Task: estimate the PBEsol on HSE06 geometries result for F on O's site next to S on O's site in monoclinic HfO2 in P21/c (charge 0, spin 1/2, on the O site with 3 Hf at a mean 2.08 Å and the O site with 3 Hf at a mean 2.08 Å, about C1 symmetry, nucleus: Hf with 7 O at 2.04 to 2.27 Å, 5.61 Å from the atom with the most spin) (remark: hardly checked against measurements for such a metal; this charge is never the stable one; the orbital term is left out, and may be large; the isotropic part lacks core polarization).
Answer: isotropic hyperfine coupling constant of ¹⁷⁷Hf 12.3 MHz and ¹⁷⁷Hf dipolar HFC A_dip (A∥ = A_iso + 2A_dip) -0.37 MHz